Computed values

Crystal & Symmetry & Functional & Calculated bandgap energy [eV] \\
\hline
orthorhombic K$_2$LiP & #63 & HSE06 & 1.61 \\
orthorhombic Pd$_3$Pt$_4$ & #71 & HSE06 & 0.00 \\
monoclinic Ag$_3$F$_7$Sc & #8 & HSE06 & 0.11 \\
Rb6InP3 & P1 & HSE06 & 1.34 \\